Simulation summary

* Zn2GeF6 in P-31m, holes: r²SCAN + SOC thermopower at 900 K for a doping level of 1e+18 cm⁻³ 735 μV/K, thermopower at 900 K for a doping level of 1e+19 cm⁻³ 537 μV/K, thermopower at 900 K for a doping level of 1e+20 cm⁻³ 341 μV/K, thermopower at 900 K for a doping level of 1e+21 cm⁻³ 164 μV/K
* orthorhombic perovskite NaMgH3, p-type conduction: r²SCAN + SOC thermopower at 900 K for a doping level of 1e+18 cm⁻³ 740 μV/K, thermopower at 900 K for a doping level of 1e+19 cm⁻³ 542 μV/K, thermopower at 900 K for a doping level of 1e+20 cm⁻³ 348 μV/K, thermopower at 900 K for a doping level of 1e+21 cm⁻³ 182 μV/K
* ZnAlSbTe in R3m, holes: r²SCAN + SOC thermopower at 900 K for a doping level of 1e+18 cm⁻³ 596 μV/K, thermopower at 900 K for a doping level of 1e+19 cm⁻³ 400 μV/K, thermopower at 900 K for a doping level of 1e+20 cm⁻³ 216 μV/K, thermopower at 900 K for a doping level of 1e+21 cm⁻³ 84 μV/K
* orthorhombic Y2TiSnO7 in Imma, conduction electrons: r²SCAN + SOC thermopower at 900 K for a doping level of 1e+18 cm⁻³ -780 μV/K, thermopower at 900 K for a doping level of 1e+19 cm⁻³ -582 μV/K, thermopower at 900 K for a doping level of 1e+20 cm⁻³ -385 μV/K, thermopower at 900 K for a doping level of 1e+21 cm⁻³ -202 μV/K
* cubic Sr(NO3)2 in Pa-3, conduction electrons: r²SCAN + SOC (remark: The electrons are so heavy that they may hop rather than move in bands, which the calculation assumes) thermopower at 900 K for a doping level of 1e+18 cm⁻³ -877 μV/K, thermopower at 900 K for a doping level of 1e+19 cm⁻³ -678 μV/K, thermopower at 900 K for a doping level of 1e+20 cm⁻³ -480 μV/K, thermopower at 900 K for a doping level of 1e+21 cm⁻³ -280 μV/K
* tetragonal MgCdZn2O4 in I-42m, p-type conduction: r²SCAN + SOC thermopower at 900 K for a doping level of 1e+18 cm⁻³ 814 μV/K, thermopower at 900 K for a doping level of 1e+19 cm⁻³ 625 μV/K, thermopower at 900 K for a doping level of 1e+20 cm⁻³ 428 μV/K, thermopower at 900 K for a doping level of 1e+21 cm⁻³ 241 μV/K
* orthorhombic Nb(S2)(P2S6) in Cmce, p-type conduction: HSE06 + SOC (remark: The holes are so heavy that they may hop rather than move in bands, which the calculation assumes) thermopower at 900 K for a doping level of 1e+18 cm⁻³ 711 μV/K, thermopower at 900 K for a doping level of 1e+19 cm⁻³ 512 μV/K, thermopower at 900 K for a doping level of 1e+20 cm⁻³ 312 μV/K, thermopower at 900 K for a doping level of 1e+21 cm⁻³ 89 μV/K
* monoclinic Na2CN2 in C2/m, conduction electrons: r²SCAN + SOC thermopower at 900 K for a doping level of 1e+18 cm⁻³ -590 μV/K, thermopower at 900 K for a doping level of 1e+19 cm⁻³ -392 μV/K, thermopower at 900 K for a doping level of 1e+20 cm⁻³ -203 μV/K, thermopower at 900 K for a doping level of 1e+21 cm⁻³ -63 μV/K